According to r²SCAN, Ta5NbC6 [P-62m] (remark: doubtful: the cell and its end members may not have kept one structure) has an alloy formation enthalpy from the P-62m parent compounds TaC and NbC of -15.52 meV atom⁻¹.

According to PET-OMAD-S (machine-learned potential), TaNb5C6 [P-6] (remark: doubtful: the cell and its end members may not have kept one structure) has an alloy formation enthalpy from the P-62m parent compounds TaC and NbC of -5.905 meV atom⁻¹.